{"compound": "GdYV2O8", "space_group": "I-4m2", "method": "PBE+U", "unit cell dimension a [Å]": 7.260, "c-axis lattice parameter [Å]": 6.388}
{"compound": "ordered InSe₀.₆₂₅S₀.₃₇₅", "space_group": "Cm", "method": "DFT-LDA", "electron band mass [mₑ]": 0.08}
{"compound": "ordered Cd₀.₅Hg₀.₅S", "space_group": "P3m1", "system": "(0001) in-plane biaxial strain of +1.5%, no out-of-plane cell relaxation", "method": "DFT-LDA", "E_strained − E_unstrained [meV per atom]": 4.937, "average in-plane stress (tensile positive) [GPa]": 2.078}
{"compound": "B2 OsTi", "space_group": "Pm3̄m", "method": "DFT (PBEsol)", "density of states N(E) averaged over approximately EF ± 0.2 eV [states/eV per atom]": 0.197, "mean Fermi speed [10⁵ m/s]": 7.504, "GH [GPa]": 142.8, "E_VRH [GPa]": 364.2, "C11 [GPa]": 500.1, "C12 [GPa]": 155.5}
{"compound": "calcite-type aluminum orthoborate", "space_group": "R3̄c", "system": "-3% equibiaxial strain in (0001)", "method": "HSE06@PBE", "calculated E_gap [eV]": 8.1}
{"compound": "ordered Sc₂OsIn₀.₅Al₀.₅", "space_group": "Pmmm", "method": "DFT (PBEsol)", "density of states N(E) averaged over approximately EF ± 0.2 eV [states/eV per atom]": 0.333}
{"compound": "Zn₄LaLiGe₄", "space_group": "P4mm", "system": "-3% uniaxial strain parallel to [110]", "method": "DFT (PBEsol)", "atomic volume [A^3/atom]": 19}
{"compound": "Hg₃SeTe₂", "space_group": "C222", "method": "DFT (PBE)", "E_form [eV per atom]": -0.1}
{"compound": "Pb4Sn2S4TeSe", "space_group": "Amm2", "system": "+1% biaxial strain in the (001) plane", "method": "DFT (PBE)", "orientationally averaged effective hole mass (harmonic average) [mₑ]": 0.447, "E_strained − E_unstrained [meV per atom]": 1.252, "average in-plane stress (tensile positive) [GPa]": 0.678}
{"compound": "InGa₂N₃", "space_group": "R3", "system": "-0.8% uniaxial strain parallel to [0001]", "method": "DFT (r2SCAN)", "orientationally averaged effective hole mass (harmonic average) [mₑ]": 0.354, "E_strained − E_unstrained [meV per atom]": 0.762, "tension-positive uniaxial stress [GPa]": -2.253}
{"compound": "CdAu₂Pd₄Li", "space_group": "Pmmm", "method": "DFT-LDA", "density of states N(E) averaged over approximately EF ± 0.2 eV [states/eV per atom]": 0.411}
{"compound": "NiFe", "space_group": "Pm3̄m", "method": "MACE-MPA-0 (machine-learned potential)", "remark": "without LO-TO splitting", "highest Γ-point phonon frequency [cm⁻¹]": 199}